Calculated properties

Calculations on orthorhombic SrZrO₃ (space group Imma) with DFT (PBEsol) yield an energy relative to the Pnma structure of 5.17 meV/atom.